HISS run on Al2NiTi [P3m1], (11-20) face, 9.8 Å thick finished: work function = 3.62 eV
r2SCAN+D3(BJ) run on Sb2STe2 [P2/m] (remark: doubtful: the gap is so narrow that the bands may be inverted) finished: hole mass (harmonic mean over directions) = 0.173 m_e
HSE06 run on Ni4La2P3 [I-4m2], neutral lanthanum self-interstitial, 36-site supercell, all Δμ = 0 relative to the elemental phases (remark: doubtful: it includes the strain energy of another functional's geometry) finished: formation energy = 2.21 eV
r²SCAN run on Cd4RhY [F-43m] finished: Poisson's ratio (Hill average) = 0.289, longitudinal speed of sound in a polycrystal = 4.188 km/s, transverse speed of sound in a polycrystal = 2.280 km/s, elastic Debye temperature = 278.0 K
r²SCAN run on SrAgCu [P-6m2], (11-20) surface, 6.7 Å film finished: work function = 3.23 eV
SG4 run on Ag2SiS3 [Cmc21], tin-on-silicon substitution, substituted fraction x = 1/6 finished: substitution energy = 0.96 eV
r2SCAN+D3(BJ) run on SnPt3Se8 [P-3m1], As substituting for Se (site 1 of 4), 1 in 32 finished: density of states within about 0.4 eV of the Fermi level = 0.143 states/eV per atom
PBEsol run on Ag7Mn [P-1] finished: density of states within about 0.4 eV of the Fermi level = 0.366 states/eV per atom, spin polarisation near the Fermi level = -27.02 %, largest spin moment on one atom = 3.934 μB
HISS run on Nb3Te4 [P63/m], magnesium-on-niobium substitution, substituted fraction x = 1/18 finished: density of states within about 0.4 eV of the Fermi level = 0.175 states/eV per atom
HSE06 run on Ca5SrO6 [C2/m] finished: formation energy = -2.94 eV/atom
PBEsol run on perovskite LuGaO3 [Pnma], (001) surface, 10.3 Å film finished: electron affinity = 3.64 eV
HSE12s run on Al2Ga2N3P [R3m], mercury-on-aluminum substitution (3-fold site), substituted fraction x = 1/8 finished: density of states within about 0.4 eV of the Fermi level = 0.041 states/eV per atom
LDA run on SnSiGe2 [Imm2], (110) surface, 11.8 Å film, hydrogen-capped finished: ionization potential = 4.61 eV
r²SCAN run on SnSi6CGe6 [Cm], P substituting for Ge (site 6 of 6), 1 in 18 finished: lattice constant a = 16.60 Å, lattice constant b = 3.874 Å, lattice constant c = 9.422 Å, mean distance from the doped site to its 4 nearest neighbours = 2.431 Å, change in volume per atom = -0.629 %
SevenNet-0 (machine-learned potential) run on Zn2MoTiZr2 [Cmmm] finished: volume = 17.7 Å³/atom
r²SCAN run on Ag2Cu2In [R-3m] finished: volume = 16.5 Å³/atom